Computed values

Calculations on Ba2Rh2Zn3 intermetallic in C2/m, monoclinic with r2SCAN yield a reflectance at a wavelength of 450 nm of 51 %, a reflectance at a wavelength of 550 nm of 54 %, a reflectance at a wavelength of 633 nm of 54 % and a reflectance at a wavelength of 650 nm of 54 %.

With r2SCAN, we obtain for Ca3Ce2PuP6 (calcium cerium plutonium phosphide) in C2/m, monoclinic a CBM effective mass of 48.00 m_e.

Calculations on (N2H6)(HPO3F)2 in C2/c with r2SCAN+rVV10 yield a Pugh ratio (K/G) of 3.08, a speed of longitudinal sound waves of 4.74 km/s, a speed of sound (transverse waves) of 2.26 km/s, an average speed of sound of 2.54 km/s, a Debye temp. of 357 K and a minimum phonon thermal conductivity of 1.1 W/(m K).

With r2SCAN, we obtain for K2Hg3IrO6 in C2/m an average Bader charge of K of 0.84 e, an average Bader charge of Hg of 0.78 e, an average Bader charge of Ir of 1.94 e and an average Bader charge of O of -0.99 e.

With r2SCAN, we obtain for Li2CaSiS4 in I-42m, tetragonal an energy above the convex hull of 9 meV atom⁻¹, a cohesive energy Ec of 4.24 eV atom⁻¹ and a ρ_calc of 2.26 g/cc.

Calculations on TbPdZn intermetallic in P-62m, hexagonal with r2SCAN yield an absorptive part of the interband relative permittivity at 3 eV of 10 and an absorptive part of the interband relative permittivity at 5 eV of 6.4.

With r2SCAN+U shifted to the HSE06 gap, we obtain for RbNaUCl6 in P-31c a lowest photon energy with direct absorption coefficient α_dir ≥ 1 μm⁻¹ of 4.87 eV, a computed onset–gap separation (E_onset − E_gap) of 1.54 eV, a lowest photon energy with direct absorption coefficient α_dir ≥ 10 μm⁻¹ of 4.93 eV, a direct optical absorption coefficient α at λ = 589 nm of 0.00 per μm and a photovoltaic efficiency limit of a 0.5 μm film from direct optical transitions of 0.2 %.

With r2SCAN, we obtain for ScTi5Ga3 in P63/mcm a principal component of the electric field gradient at the scandium site of 2.14 ×10²¹ V/m², an EFG asymmetry (Sc) of 0.00, a Sc NQCC (absolute value) of 11.4 MHz, a highest ν_NQR(Sc) of 2.44 MHz, a principal component of the electric field gradient at the gallium site of 3.05 ×10²¹ V/m² and an EFG asymmetry (Ga) of 0.81.

Calculations on Sc2Mn2Si2C in C2/m, monoclinic with r2SCAN yield a fractional change in magnetic moment per fractional change in volume of 2.33 and a modulus of hydrostatic compression of 135 GPa.

Calculations on RbLiTeCl6 in P312, trigonal with r2SCAN+SOC yield a valence-band spin splitting of 12 meV and a conduction-band spin splitting Δc of 250 meV.

Calculations on NaGaUCl6 (sodium gallium uranium chloride) in P-31c, trigonal with HSE06 yield a maximum magnitude of the atomic-sphere moment μ(U) of 1.88 Bohr magnetons.

Calculations on KAg2AsSe3S in Cm with r2SCAN+rVV10 yield a number of electrons in occupied 3p states per K atom of 6.0, a VBM-referenced center of mass of the occupied K 3p partial DOS of -13.75 eV, a number of electrons in occupied 4d states per Ag atom of 9.8, a VBM-referenced center of mass of the occupied Ag 4d partial DOS of -3.73 eV, a number of electrons in occupied 4s states per As atom of 1.5 and a VBM-referenced center of mass of the occupied As 4s partial DOS of -13.13 eV.

Calculations on Sr4MgNb3O12 in Im-3m with r2SCAN yield a shear modulus G of 92.9 GPa, a Young's modulus of 234 GPa, a Poisson's ratio of 0.26, a ρ_calc of 5.42 g/cc, a modulus of hydrostatic compression of 163 GPa and a universal anisotropy of 0.09.

With r2SCAN, we obtain for CaNi2Sn2 intermetallic in C2/m, monoclinic a reflectance at a wavelength of 450 nm of 38 %, a reflectance at a wavelength of 550 nm of 44 %, a reflectance at a wavelength of 633 nm of 54 % and a reflectance at a wavelength of 650 nm of 57 %.

With r2SCAN, we obtain for SrCaCu intermetallic in Cmcm, orthorhombic an elastic stiffness constant C11 of 40.4 GPa, an elastic stiffness constant C12 of 15.5 GPa, an elastic stiffness constant C13 of 14.4 GPa, an elastic stiffness constant C22 of 26.4 GPa, an elastic stiffness constant C23 of 16.4 GPa and an elastic stiffness constant C33 of 43.8 GPa.

Calculations on LaNi2 intermetallic in C2/m, monoclinic with r2SCAN yield an average Bader charge of La of 1.29 e and an average Bader charge of Ni of -0.65 e.